Simulation summary

At the HSE06 (partly with r²SCAN force constants) + T-matrix and Boltzmann transport level, a chromium-for-gallium substitution in GaInZnO4 (R3m) (300 K, relaxation time approx., ordered approximant, 1e20 defects/cc, each with charge +1 and 2 unpaired e⁻, excl. free-carrier scattering) (remark: the same calculation in r2SCAN missed its lab check on dopants that give free carriers; the defect's scattering is probably a little low; leaves out scattering by the defect's spin or reorientation; the real, disordered material conducts heat much less well) shows a phonon frequency at 50% thermal conductivity accumulation of 1.8 THz and a cutoff phonon mean free path for 50% accumulation of κ_lat of 180 nm.
At the detailed balance with unit sticking on r²SCAN+rVV10//rev-vdW-DF2 level, NiCp(NO) adsorbed on Al/Ni-terminated NiAl(110) (remark: the same calculation in rev-vdW-DF2 missed its lab check on binding energies) shows a log10 of the thermal desorption rate constant k_des in s⁻¹ at 200 °C of -8.6, a log10 of the thermal desorption rate constant k_des in s⁻¹ at 300 °C of -4.1 and a log10 of the thermal desorption rate constant k_des in s⁻¹ at 400 °C of -0.9.
At the DFT (PBEsol) level, an interstitial oxygen atom in a metal–insulator–metal structure of orthorhombic Hf0.5Zr0.5O2 and W(001) electrodes (2.9 angstrom beneath interface no. 1 within the electrode, 7.5×10¹³ per square centimetre) (remark: one site in one model) shows a Bader charge on O of -1.28 e.
According to r²SCAN+rVV10 on rescaled r²SCAN geometries, RhSi (Pnma) has a heat of formation of -0.85 eV per atom. As measured, RhSi (P213) has a formation enthalpy of -122.17 kJ/mol, or -0.63312 eV/atom.
According to rev-vdW-DF2, an ordered monolayer of the silanetriol C12H12O3Si (O-H* + R-Si(OH)3 → O-Si(OH)2R* + H2O, R = biphenyl-4-yl) on α-cristobalite SiO2(101) (4.9 single silanols/nm²) (remark: not checked against measurements; the silanes aren't cross-linked; a small difference, which magnifies errors; at one density or more, includes a rearrangement of the surface) has a grafting energy per additional molecule between grafting densities of 2.45 and 4.90 nm⁻² (negative = favourable) of -0.7 eV.
According to DFT-LDA, wurtzite-structure AlN with 16.7% of its cation sites occupied by Gd (cell and ions relaxed to zero stress, single Al40Gd8N48 SQS cell) (remark: the same calculation in r2SCAN+rVV10 missed its lab check) has a kt² of 9.3 %.
According to r²SCAN+rVV10//rev-vdW-DF2, Ti(N(CH3)2)Cl2 adsorbed on Si-terminated C54-TiSi2(111) precovered with 17.6 Si per nm² (cell cross-section 1.36 nm^2) (remark: the same calculation in rev-vdW-DF2 missed its lab check on clean surfaces; the surface itself rearranges; the layer rearranges into a lower form than its reference; the layer has a lower arrangement that the search missed; the search may have missed a lower arrangement of the layer) has a formation energy with Ti(s), CH4(g), NH3(g), HCl(g) and H2(g) as reference species of -2.98 eV and an adsorption energy penalty vs. the clean surface (positive = weaker binding) of -0.29 eV.
According to transition-state theory on rev-vdW-DF2//r²SCAN+rVV10, the reaction Ta(NtBu)(NMe2)3 → Ta(NtBu)(NMe2)2* + NMe2* (Ta(NtBu)(NMe2)3 = (tert-butylimido)tris(dimethylamido)tantalum) at a full inhibitor layer of (dimethylamino)trimethylsilane (bound by SiMe3(NMe2) → SiC5H14N* + ½ H2; 1.9 per nm²) on clean (0001) facet of Ru (surface cell area 1.57 nm², p = 10 Pa) (remark: not checked against measurements; from a constrained structure, not a true saddle; the inhibitors move aside, over an unknown barrier; the product can fall back, so it assumes a further step that takes 1 s; with estimated vibrations) has a log10 of net reaction events per site per second at 150 °C, disregarding competing reactions of -36.3, a log10 of net reaction events per site per second at 250 °C, disregarding competing reactions of -33.0 and a log10 of net reaction events per site per second at 350 °C, disregarding competing reactions of -30.7.
At the HSE06 hybrid DFT level, an antimony–vacancy defect pair (Sb_Si–V_Ge) in zinc-blende Si0.5Ge0.5 (F-43m) (chemically ordered alloy, total spin moment of 0 μ_B in the -1 charge state and 1 μ_B in the -2 charge state) (remark: it has rearranged away from the named sites; the same atoms are lower as another defect; one vibration describes it poorly; such values missed their lab check) shows an effective vibrational energy ħΩ of the charge -1 state along the -1/-2 configuration coordinate of 11 meV, a S_HR in charge state -2, from the geometry of charge state -1 of 30, an effective vibrational energy ħΩ of the charge -2 state along the -1/-2 configuration coordinate of 10 meV and a free-to-bound emission linewidth at 0 K (electron capture in charge state -1) of 0.05 eV.
According to PBE0-D3(BJ)//ωB97X-D3(BJ), the vapor-phase elimination of atomic Br from SOBr2 to give SOBr (remark: not checked against measurements) has an energy required to break the bond at T = 0 K of 1.65 eV.
According to ωB97M-V//PBE0-D3(BJ), the gas-phase reaction Cd(NEtMe)2 → CdH(NEtMe) + MeN=CHMe (remark: not checked against measurements) has a ΔH_rxn at 298 K of 45.0 kJ/mol, a Gibbs free energy of reaction at 298 K and 1 bar of -5 kJ/mol, a Gibbs free energy of reaction at 500 K and 1 bar of -43 kJ/mol and a Gibbs free energy of reaction at 700 K and 1 bar of -80 kJ/mol.
At the DFT-LDA level, wurtzite GaN with Ca on 4.17% of the cation sites and Ta on 2.08% of the cation sites (stress-free, one quasi-random Ga45Ca2TaN48 cell, single domain) (remark: not checked against measurements) shows a piezoelectric coefficient e33 of 0.90 C/m2, a piezoelectric coefficient e31 of -0.46 C/m2, a piezoelectric coefficient e15 of -0.32 C/m2 and an effective piezoelectric stress coefficient e31,f of a clamped film of -0.73 C/m2.
At the DD-PBE0 on HSE06 geometries level, a sulfur–oxygen defect pair (S_Si–O_i) in Si (charge +1, spin 1/2, about C1 symmetry, nucleus: S with 3 Si at 2.26 to 2.36 Å, part of the defect, 2.93 Å from the atom with the most spin) shows a quadrupole coupling constant (QCC) eQV_zz/h for sulfur-33 of 14.1 MHz and a spin-up minus spin-down electron count in the atom's Voronoi cell of 0.056 electrons.
According to RPBE, Cu self-diffusion along the coincidence interface of Cu(111) with Ti(0001) (4:3 lattice match, 30° rotation, strains of -0.6% and -0.6% in Ti) (remark: the same calculation in r2SCAN missed its lab check; an idealized interface; metastable, as the host can rebuild around the defect; may depend on the cell's width) has a change in diffusion activation energy from bulk to boundary (direction of lowest activation energy) of -0.51 eV.
At the r²SCAN + Kubo-Greenwood on PBEsol geometries level, a random distribution of Mo on the Hf sublattice of HfN (Fm-3m) (concentration 6% on the hafnium sublattice, 2.9 per 100 sites overall, frozen ions, orientationally averaged) (remark: not checked against measurements) shows a residual (zero-temperature) resistivity of 27.4 μΩ·cm and a ρ_res/c (c = defect concentration) of 9.5 μΩ cm per % of sites.
According to DD-PBE0 on HSE06 geometries, a nitrogen–nitrogen defect pair (N_O–N_O) in alpha-Al2O3 (+1 charge state, S = 1/2, symmetry close to C1) has a net spin magnetization summed over all Al sites of 0.08 electrons, a net spin magnetization summed over all N sites of 0.82 electrons and a net spin magnetization summed over all O sites of 0.10 electrons.
According to DFT (PBEsol), randomly placed Rh atoms on Si sites in Rh2Si (Pnma) (6.2 per 100 lattice sites, or 19% of the Si sites) (remark: the perfect host distorts too) has a typical spacing from one silicon atom to the closest other silicon atom of 3.34 Å, a typical shortest Si–Rh distance for each Si atom of 2.41 Å and a typical spacing from one rhodium atom to the closest other rhodium atom of 2.61 Å.
At the ωB97X-D3(BJ) level, gaseous Ir(acac)(chd) (name: (acetylacetonato)(1,3-cyclohexadiene)iridium) shows an Ir–O interatomic distance (central atom to ligand) of 2.051 Å, a min. Ir-C distance (centre to ligand) of 2.069 Å, a longest Ir–C distance from the central atom to a ligand of 2.101 Å, a θ_O-Ir-O of 88 degrees and a O-Ir-chd angle of 136 degrees.
At the r2SCAN meta-GGA level, Ge (Fd-3m) with As on 3.12% of the Ge sites (1.4×10²¹ cm⁻³) (periodic array of neutral dopants, at the undoped r2SCAN lattice, no spin-orbit coupling, conduction band edge taken at L) (remark: the same calculation in HSE06 missed its lab check; the Fermi level is uncertain; the sampled k-points may miss some valleys) shows a Fermi energy measured from the top of the valence band of 0.935 eV and a blue shift of the absorption edge of 0.597 eV.
According to r2SCAN meta-GGA, an O atom (bonded to 2 In and 1 Zn; 2.50 Å from the defect) at an O vacancy holding one H (charge -1; as H on metal; the missing O was bonded to 4 In; nearest metals In at 1.9 Å, In at 2.1 Å, In at 2.3 Å, In at 2.6 Å and Zn at 3.1 Å) in amorphous In-Zn oxide (In:Zn = 1:1) (remark: not checked against measurements; a learned potential made the glass; it may ionize in a larger cell; metals trap two of the electrons, and in HSE06 such forms are almost never as stable as charge +1; without the cell's charged background, about 0.2 eV higher per unit of positive charge; with the core hole its sign may differ) has an initial-state O 1s core-level shift (CLS) from the mean O binding energy in the defect-free film of -0.50 eV and an initial-state chemical shift of the O 1s XPS binding energy from the same atom's defect-free value of -0.02 eV.
At the ωB97M-V/SMD//B3LYP-D4 level, the oxidation of the Si–H bond in the silicon cluster model Si(SiH3)F2–H by aqueous H2O2 (3 more waters included explicitly, 1 mol dm⁻³ etchant, oxidation proceeds stepwise) (remark: this method missed its lab check; probably too high, as this functional overestimates saddles with a long O-O bond) shows a maximum Gibbs energy rise from the reactants or any minimum to a later transition state at 25 °C of 97.2 kJ/mol, a log10(k_Eyring/s⁻¹) per bond at 25 °C with 1 mol/L etchant of -4.2 and a log_10 of the per-bond second-order Eyring rate constant (M⁻¹ s⁻¹) at 25 °C in the dilute limit of -4.2.
At the optB88-vdW//rev-vdW-DF2 level, an adlayer of NH on Ru/Si-terminated CsCl-type RuSi(110) (0.97 nm² cell) (remark: not checked against measurements; the surface itself rearranges) shows an adsorbate formation energy averaged over the layer, 10.3 nm⁻², with chemical potentials set by NH3(g) and H2(g) of -0.16 eV, an adsorbate formation energy averaged over the layer, 12.3 nm⁻², with chemical potentials set by NH3(g) and H2(g) of -0.08 eV, an adsorbate formation energy averaged over the layer, 14.4 nm⁻², with chemical potentials set by NH3(g) and H2(g) of 0.10 eV and an adsorbate formation energy averaged over the layer, 16.5 nm⁻², with chemical potentials set by NH3(g) and H2(g) of 0.25 eV.
At the HSE06 on r²SCAN geometries level, an O atom (bonded to 2 In, 1 Ga and 1 Zn at 1.89 to 2.30 Å) in In-Ga-Zn oxide (amorphous, 1:3:2 metal atomic ratio) (melt-quench model no. 4, without defects) (remark: such values missed their lab check; a learned potential made the glass; the sign means little, as η is near 1) shows a ¹⁷O quadrupolar coupling constant C_Q of -2.46 MHz.
According to scalar-relativistic CCSD(T), the Si–Rh pair (neutral atoms, isolated) (ΔE = E_pair − ΣE_atom, lowest electronic state identified) (remark: not checked against measurements) has an energy relative to the separated atoms at R = 1.8 Å of -3.224 eV and an energy relative to the separated atoms at R = 2 Å of -4.184 eV.